DFT results

- silver (111) surface, bare before adsorption, with 10.4 × 10¹⁴ H atoms/cm² adsorbed, removal of one surface atom as Ag(g), 0.86 nm² supercell: r2SCAN+rVV10 (remark: not checked against measurements; an upper bound) lowest-energy removal cost among the sites examined, any ligands taken off the surface 3.81 eV
- wurtzite AlN in P63mc, Zr on Al's site next to a vacancy of N, charge +1, spin 1/2, about Cs symmetry, nucleus: Al with 4 N at 1.88 to 1.96 Å, 4.75 Å from the atom with the most spin: r2SCAN on HSE06 geometries (remark: the isotropic part lacks core polarization) ²⁷Al isotropic hyperfine coupling constant 8.49 MHz, b(²⁷Al) = (A∥ − A_iso)/2 1.03 MHz